Simulation summary

HSE06 hybrid DFT predicts that monoclinic Al2La4O9 (P21/c, no. 14) has a theoretical minimum direct energy gap of 5.77 eV, a theoretical band gap with SOC of 5.74 eV, a calculated density of 5.30 g/cc and a decomposition energy ΔE_d (compound minus competing phases) of -7 meV per atom.
DFT (PBEsol) predicts that a dilute solid solution of ytterbium in triclinic Ti9ScN9 (P-1, no. 2) has an enthalpy of solution of Yb substituting for Sc of -0.15 eV, a heat of solution of ytterbium on the scandium sublattice at the solubility limit of 0.30 eV and a volume change per Yb atom substituting for Sc of 3.5 Å^3.